Computed values

When the fluorine vacancy neighboring the fluorine vacancy in cubic CaF$_2$ in Fm-3m (charge 0, atom: F with 4 Ca at 2.33 to 2.41 Å, 2.6 Å from the defect) is calculated with r2SCAN (remark: leaves out electrons in basins with no nucleus), the ground-state partial charge on fluorine from Bader analysis is -0.87 e and the change in F Bader charge relative to the perfect crystal is -0.02 e. When the reaction Hf(SCH3)2* + Cl* + CH3SH(g) → Hf(SCH3)3* + HCl(g) at a top Hf atom (originally bonded to 4 O and 3 Cl) on chlorinated monoclinic HfO2(-111), with 9.2 Cl per nm² (1.31 nm² cell) is calculated with rev-vdW-DF2//r2SCAN+rVV10 (remark: not checked against measurements; includes the strain of a crowded layer; may include a rearrangement of the surface), the reaction energy of ligand uptake is 0.35 eV.